DFT results

Compound; System; Method; Shortest distance from the molecule's O to an inhibitor's C [Å]; Δz of the precursor's Ru from the undisturbed layer's top heavy atom, positive above it [Å]; q_Bader of the adsorbed molecule [e]
bare Co(0001); "tricarbonyl(trimethylenemethane)ruthenium adsorbed on a full inhibitor layer of butanethiol (bound by BuSH → C4H9S* + ½ H2; 6.1 per nm²), less one molecule per cell,, 1.47 nm² cell"; r2SCAN+rVV10; 2.97; 2.3; -0.01